First-principles data

Task: estimate the r2SCAN+rVV10 result for intermetallic Ba2PtCu(0001) surface [P63/mmc].
Answer: surface energy 0.3 J/m²

Task: estimate the DFT-LDA result for hafnium tantalum nitride (Hf4TaN4) [I4/m].
Answer: shear modulus 161 GPa and Young's modulus 404 GPa

Task: estimate the r2SCAN+rVV10 result for a neutral zinc vacancy in Zn4Te3Se [P-43m] (Zn-rich).
Answer: formation energy 2.6 eV

Task: estimate the r2SCAN+rVV10 result for mercury beryllium selenide (Hg3BeSe4) [I-42m].
Answer: hole mass in the lightest direction 0.55 mₑ, hole mass in the heaviest direction 0.59 mₑ, distance from the holes' edge to the other spin's 0.00 eV and holes' distance to the next band at their edge 0.00 eV

Task: estimate the r²SCAN result for intermetallic Ta4NbMo3 [Pmmm].
Answer: bulk modulus 224 GPa

Q: What does r²SCAN give for zirconium titanium arsenide (ZrTiAs) [I4/mmm]?
A: The magnetic moment is 0.0 μB per atom.

Task: estimate the r²SCAN result for La3CuSiS7 [P63].
Answer: magnetic moment 0.0 μB per atom

Q: What does r²SCAN give for SrPd2In [P63/mmc]?
A: The calculated band gap is 0.0 eV.